Calculated properties

We ran DD-PBE0 on HSE06 geometries on Cd on Ga's site next to P on N's site in wurtzite GaN (P63mc) (charge 0, spin 1/2, about Cs symmetry, nucleus: Ga with 4 N at 1.92 to 1.96 Å, 5.04 Å from the atom with the most spin, mean of 2 alike) and found that its C_Q(⁶⁹Ga) is 8.88 MHz and its net spin within the atom's Voronoi cell is 0.004 electrons.
We ran PBEsol on rescaled r2SCAN geometries on an excess nitrogen atom in a-Ti35Si22N43 (one model cell, saddle point controlling the easiest unbounded migration path, neighbouring Si (1.71 Å) and Ti (1.92, 2.15 Å), no ZPE) (remark: not checked against measurements; exchange with the host's own atoms wasn't searched, and may be easier; for H in metallic glasses such barriers are mostly above the measured ones; a learned potential made the glass) and found that its permeability activation energy E_Φ per atom referenced to N2(g) is 0.96 eV.
When a V_N–F complex near the Al2O3/GaN(0001) interface (0.9 Å deep in GaN, interface 2, N-face (000-1) GaN/Al2O3) is calculated with HSE06 (remark: one site in one model; one charge is only metastable; this method missed its lab check), the ε(+2/+1) − E_VBM, GaN is 3.22 eV.
When the reaction GeH4(g) + Si2Cl6(g) → GeH3SiCl3(g) + SiHCl3(g) is calculated with transition-state theory with Eckart tunneling on r2SCAN-D4//ωB97X-D3(BJ) (remark: not checked against measurements), the decadic logarithm of the reaction rate constant in cm³ per molecule per second at 100 °C in the high-pressure limit is -50.8, the decadic logarithm of the reaction rate constant in cm³ per molecule per second at 200 °C in the high-pressure limit is -42.8, the decadic logarithm of the reaction rate constant in cm³ per molecule per second at 300 °C in the high-pressure limit is -37.6 and the decadic logarithm of the reaction rate constant in cm³ per molecule per second at 400 °C in the high-pressure limit is -33.9.
When BH3* dissociation to BH2* + H* on I/Mo(321) with 6.3 I atoms/nm² (1.11 nm² surface supercell) is calculated with harmonic transition-state theory on RPBE//rev-vdW-DF2 (remark: any barrier to entering the layer is left out), the common logarithm of the reaction probability per surface collision from the gas phase at 300 °C, layer blocking not included is 0.0.
We ran BEEF-vdW on rev-vdW-DF2 geometries on an ordered monolayer of the alcohol C10H5F17O (R-OH → RO* + ½ H2, R = 1H,1H,2H,2H-perfluorodecyl) on bare Ag(111) (2.32 molecules per nm², 1 per cell) (remark: not checked against measurements) and found that its ΔE_rxn per molecule (vs uncoated surface + gas, negative if favourable) is -0.35 eV and its work function of the bare surface is 4.63 eV.
When one Ni atom on free-standing graphene with a four-atom vacancy (one C plus its three nearest neighbours removed) whose 6 rim atoms each carry one H (at the transition state for crossing the sheet) is calculated with r2SCAN+rVV10, the nearest-neighbor Ni–H distance is 1.86 Å.
We ran rev-vdW-DF2 on the elementary step SiCl3N(CH3)2* + * → SiCl2N(CH3)2* + Cl* on Mo5Si3(110) with Si termination (remark: this method missed its lab check; the saddle is mainly another motion than the bond's breaking) and found that its reaction barrier measured from the adsorbed reactant is 0.44 eV and its apparent activation energy relative to the gas-phase reactant is -0.15 eV.
We ran r²SCAN on an O atom (bonded to 2 In and 2 Zn; 2.49 Å from the defect) at interstitial H (charge +1; as a hydroxyl; nearest metals Zn at 2.3 Å, Zn at 2.5 Å, In at 2.6 Å, In at 2.8 Å and In at 2.8 Å) in a-In–Ga–Zn–O with cation ratio In:Ga:Zn = 3:1:1 (remark: not checked against measurements; a learned potential made the glass; includes a lasting rearrangement of the glass; without the cell's charged background, about 0.2 eV higher per unit of positive charge; with the core hole its sign may differ) and found that its initial-state O 1s core-level binding energy shift relative to the O average in the defect-free film is -0.18 eV and its O 1s binding energy shift without final-state effects, relative to the same atom in the absence of the defect is -0.36 eV.
When the H–vacancy complex (H(i)–V(As)) in aluminium arsenide (C3v-symmetric defect, net charge +2) is calculated with PBEsol at r2SCAN's lattice, the H–Al bond length at the defect (64-site supercell, single k-point) is 1.693 Å.
When the aqueous cleavage of the Ga-As bond of Ga(OH)2(H2O)-AsH2 (a cluster model of GaAs) by OH⁻ (1 further explicit water, etchant at 1 mol/L, hydrolysis) is calculated with PBE0-D3(BJ)/SMD//B3LYP-D4 (remark: this method missed its lab check; in ωB97M-V/SMD it lies below a neighboring minimum, so is no barrier from that side; includes the metal's uptake of water; the metal may hold too few waters; with so few waters the separated reactants lie too high, so the etchant seems too reactive), the relative free energy of the second transition structure (H transfer) at 25 °C, with the sum of the isolated reactants set to zero is 0.1 kJ mol⁻¹.
When (CH3)2NNH2(a) → CH3N(CH2)NH2(a) + H(a) on Ru(0001) precovered with 1.3 1,5-COD/nm² (1.59 nm² cell, cod: 1,5-cyclooctadiene) is calculated with r2SCAN+rVV10//rev-vdW-DF2 (remark: the same calculation in rev-vdW-DF2 missed its lab check on clean surfaces' barriers), the reaction barrier measured from the adsorbed reactant is 0.63 eV.
When the reaction RuCp2* + H* → Ru(Cp)* + CpH* on Al/Ru-terminated RuAl(110) is calculated with RPBE//rev-vdW-DF2 (remark: the path may rise further; a lower path, on which other bonds change too, may exist; only an estimate, as no saddle converged), the energy barrier measured from the isolated adsorbed reactants is 1.61 eV.
When an O atom (in a molecule with no bond to the surface; bonded to C and Hf; one of 4 alike) of intact adsorbed Hf(OMe)4 on α-cristobalite SiO2(101) with 2.4 OSiMe3 and 2.4 OH per nm² (coverage 0.61 per nm²) is calculated with HSE06 ΔSCF on r2SCAN+rVV10 geometries (remark: not checked against measurements; one of several forms of this termination), the change in oxygen 1s binding energy from that of oxygen bonded to carbon and hafnium in hafnium(IV) methoxide vapour is -0.45 eV.
When an Ir substitutional on Si (IrSi) in beta-trisilicon tetranitride (charge -2, spin 1/2, about C1 symmetry, nucleus: Si with 4 N at 1.64 to 1.76 Å, 3.12 Å from the atom with the most spin) is calculated with PBEsol on HSE06 geometries (remark: the ground state is unsure; the isotropic part lacks core polarization), the isotropic HFCC of ²⁹Si is 5.53 MHz and the silicon-29 dipolar hyperfine coupling constant (A∥ − A_iso)/2 is -1.31 MHz.
We ran r²SCAN on vacancy-mediated migration of Hf in tantalum diboride (P6/mmm) (substitutional on the Ta site, paired with V_Ta) (remark: not checked against measurements; the ideal crystal is unstable in this method; activation energies built on it missed their lab check) and found that its migration energy in the (001) plane is 6.47 eV, its upper bound on the barrier to 3D long-range migration, E_m is 9.20 eV and its E_saddle,max (solute hops) − E_min (solute–vacancy pair) is 6.47 eV.
When a Ga atom (bonded to 4 O; 2.82 Å from the defect) at interstitial H (charge -1; as H on metal; nearest metals Zn at 1.6 Å, Ga at 1.8 Å, Ga at 2.7 Å, Ga at 2.8 Å and Ga at 2.8 Å) in gallium zinc oxide (amorphous, 5 Ga per 1 Zn) is calculated with r²SCAN (remark: such values missed their lab check; a learned potential made the glass; usually not the lowest form at this charge), the ⁷¹Ga C_Q is 10.9 MHz and the asymmetry η_Q of the quadrupole coupling tensor is 0.08.
We ran ωB97X-D3(BJ) on the gas-phase silylation NbH3Cp2 + SiH4 → NbH3(SiH3)Cp + CpH and found that its length of the first reactant's niobium–carbon bond undergoing reaction is 2.37 Å, its Mayer bond order of the first reactant's reacting niobium–carbon bond is 2.02, its Nb Hirshfeld charge (first reactant) is 0.41 e, its length of the reacting H–Si bond in the second reactant is 1.48 Å and its second-reactant Mayer bond order for the H–Si bond that undergoes reaction is 0.96.
When a neutral S atom on Si's site in H-terminated Si(001)-(2×1) under −3.0% biaxial strain (2.22 nm² surface cell) is calculated with rev-vdW-DF2//r2SCAN+rVV10 (remark: r2SCAN+rVV10 missed its lab check; a carrier lies partly on the slab's underside), the segregation energy from the ninth atomic layer to the fourth atomic layer (under a dimer row), negative if favorable is 0.07 eV and the layer-9-to-layer-6 segregation energy, negative for favourable segregation is 0 eV.
When an O atom (bonded to 3 Ga; 3.47 Å from the defect) at an O vacancy (charge +2; the missing O was bonded to 1 Ga and 2 Zn; nearest metals Zn at 1.7 Å, Ga at 2.6 Å, Zn at 3.1 Å, Zn at 3.2 Å and Ga at 3.3 Å) in gallium zinc oxide (amorphous, 1 Ga per 2 Zn) is calculated with r²SCAN (remark: not checked against measurements; a learned potential made the glass; without the cell's charged background, about 0.2 eV higher per unit of positive charge; with the core hole its sign may differ), the initial-state O 1s core-level binding energy shift relative to the O average in the defect-free film is 0.69 eV and the O 1s binding energy shift without final-state effects, relative to the same atom in the absence of the defect is 0.54 eV.
We ran PBEsol + non-self-consistent spin-orbit coupling on rescaled r2SCAN geometries on an unsupported 1.2-nm-thick nanosheet with (10-10) faces, made of tantalum disilicide (P6222) ([1-210] transport at 300 K, 17-atomic-layer slab with two Si-terminated surfaces, each cleaved 0.66 Å above the underlying Si layer) (remark: not checked against measurements) and found that its ballistic electrical conductance per unit transverse length is 3.70 G₀/nm, its conductance per unit cross-section in the ballistic limit is 0.240 ×10¹⁵ S/m², its per-area ballistic conductance ratio (G/A)/(G/A)_bulk is 0.646 and its conductivity relative to bulk at the same constant relaxation time is 0.318.
When Co on Si's site in Si2N2O (Cmc21) (charge 0, spin 5/2, about C1 symmetry, nucleus: Co with 1 O at 1.78 Å and 3 N at 1.81 to 1.84 Å, part of the defect and with the most spin) is calculated with HSE06 (remark: transition-metal guests' couplings missed their lab check; the orbital term is left out, and may be large), the ⁵⁹Co principal A value of smallest magnitude is -121 MHz, the principal component of A(⁵⁹Co) with intermediate magnitude is -131 MHz, the principal value of A(⁵⁹Co) with the largest absolute value is -144 MHz and the core contribution to the ⁵⁹Co Fermi-contact hyperfine constant is -156 MHz.
When interstitial C at the coincidence interface of RuAl(110) with O-terminated α-quartz SiO2(0001) (one impurity atom per 1.26 nm², near-coincidence match of 10:6 surface cells, in-plane rotation 0°, misfit accommodated by straining SiO2 1.1% and -1%) is calculated with PBEsol (remark: the same calculation in r2SCAN missed its lab check; an idealized interface, with no sites tried inside the SiO2; the partner has distorted; the interface was relaxed in a higher electronic state; the conductor would break within itself first; the fracture surfaces are metastable; the bare oxygen-rich face may have a lower form), the free-surface minus interface segregation energy per solute atom (Rice-Wang, negative = embrittling), with the solute on the RuAl fracture surface is -0.27 eV.
When monoclinic (P21/c) HfO2 with Sr on 6.25% of the cation sites and compensating vacancies on 3.12% of the O sites (clamped to the polar phase's (001) plane at -2% biaxial strain, in its own lowest orientation, one quasi-random Hf30Sr2O62 cell) is calculated with r²SCAN (remark: not checked against measurements), the film energy relative to the polar orthorhombic phase (Pca2_1) film is -5.6 meV per formula unit.